When an In atom (bonded to 6 O; 3.48 Å from the defect) at an O vacancy (charge +2; the missing O was bonded to 2 In and 1 Ga; nearest metals In at 2.0 Å, In at 2.3 Å, Ga at 2.5 Å, In at 3.1 Å and In at 3.4 Å) in amorphous 2:1:1 indium-gallium-zinc oxide is calculated with LAK on r2SCAN geometries (remark: such values missed their lab check, which had only other elements; a learned potential made the glass; includes a lasting rearrangement of the glass), the ¹¹⁵In C_Q is 94 MHz.

We ran LAK on r2SCAN geometries on an In atom (bonded to 5 O; to 6 O without the defect; 2.57 Å from the defect) at an O vacancy with one H 2.5 Å away (charge -1; as H on metal; the missing O was bonded to 4 In; the metals nearest to the vacant site are In at 1.6 Å, In at 1.9 Å, In at 2.4 Å, In at 2.6 Å and Zn at 3.6 Å) in amorphous In-Zn oxide (In:Zn = 2:1) (remark: such values missed their lab check, which had only other elements; a learned potential made the glass; it may ionize in a larger cell; metals trap two of the electrons, and in HSE06 such forms are almost never as stable as charge +1) and found that its ¹¹⁵In C_Q is 281 MHz.